Computed values

- amorphous indium gallium zinc oxide with an atomic ratio of In:Ga:Zn = 2:1:2, Zn atom (bonded to 4 O; 3.44 Å from the defect) at an O vacancy with one H 2.9 Å away (charge -1; as H on metal; the missing O was bonded to 2 Ga and 1 Zn; the metals nearest to the vacant site are In at 2.1 Å, In at 2.1 Å, Zn at 2.2 Å, Zn at 3.3 Å and Ga at 3.4 Å): LAK on r2SCAN geometries (remark: such values missed their lab check; a learned potential made the glass; it may ionize in a larger cell; metals trap two of the electrons, and in HSE06 such forms are almost never as stable as charge +1; includes a lasting rearrangement of the glass) C_Q(⁶⁷Zn) 35.9 MHz
- amorphous Ga-Zn-O with Ga:Zn = 2:1, Zn atom (bonded to 4 O at 1.92 to 2.07 Å), pristine, quenched model 4: LAK on r2SCAN geometries (remark: such values missed their lab check; a learned potential made the glass) C_Q(⁶⁷Zn) 23.9 MHz
- amorphous Ga-Zn-O with Ga:Zn = 1:2, Zn atom (bonded to 5 O; 2.76 Å from the defect) at interstitial H (charge -1; as a hydroxyl; nearest metals Ga at 2.5 Å, Zn at 2.6 Å, Zn at 2.7 Å, Zn at 2.8 Å and Ga at 2.8 Å): LAK on r2SCAN geometries (remark: such values missed their lab check; a learned potential made the glass; metals trap two of the electrons, and in HSE06 such forms are almost never as stable as charge +1; the sign means little, as η is near 1) C_Q(⁶⁷Zn) 19.6 MHz
- amorphous indium gallium zinc oxide with an atomic ratio of In:Ga:Zn = 1:3:6, Zn atom (bonded to 4 O at 1.89 to 2.12 Å), pristine, quenched model 7: r2SCAN with semicore states (remark: such values missed their lab check; a learned potential made the glass) C_Q(⁶⁷Zn) -23.2 MHz